Calculated properties

We ran DD-PBE0 on HSE06 geometries on a complex of an O vacancy defect and Ca incorporated on the Zr sublattice (VO–CaZr) in baddeleyite (ZrO₂) (charge -1, spin 1/2, on the O site with 3 Zr at a mean 2.09 Å, about C1 symmetry, nucleus: Zr with 6 O at 2.04 to 2.26 Å, with the most spin) (remark: hardly checked against measurements for such a metal; the orbital term is left out, and may be large; the isotropic part lacks core polarization) and found that its axial ⁹¹Zr hyperfine coupling b (A∥ = a + 2b) is -16.0 MHz.
We ran r²SCAN on HSE06 geometries on a complex of an O vacancy defect and W incorporated on the Hf sublattice (VO–WHf) in HfZrO₄ in Pc (polar orthorhombic phase, Hf and Zr in alternate (001) planes, charge +1, spin 1/2, on the O site with 2 Hf and 2 Zr at a mean 2.19 Å, about C1 symmetry, nucleus: Zr with 7 O at 2.02 to 2.27 Å, 3.44 Å from the atom with the most spin) (remark: hardly checked against measurements for such a metal; the isotropic part lacks core polarization; in a test radical the isotropic part was over 25% off the all-electron value) and found that its axial ⁹¹Zr hyperfine coupling b (A∥ = a + 2b) is -0.43 MHz.
When a vacancy of O next to a vacancy of Si in ZrSiO4 in I41/amd (charge -1, spin 1/2, about C1 symmetry, nucleus: Zr with 8 O at 2.00 to 2.40 Å, 2.15 Å from the atom with the most spin) is calculated with PBEsol on HSE06 geometries (remark: this charge is never the stable one; the isotropic part lacks core polarization), the axial ⁹¹Zr hyperfine coupling b (A∥ = a + 2b) is -2.11 MHz.